C20H14N6PdS4 in P-1 was studied in r²SCAN+rVV10, where its elastic constant C45 equals 1.0 GPa, its elastic constant C46 equals -1.0 GPa and its elastic constant C56 equals 0.0 GPa.